Calculated properties

Within rev-vdW-DF2, NO on the (0001) surface of ruthenium precovered with 9.8 oxygen atoms per nm² (surface cell area 1.02 nm²) is found to have a shortest N–Ru bond length between adsorbate and surface of 1.76 Å and a N–O bond distance in the adsorbate of 1.16 Å.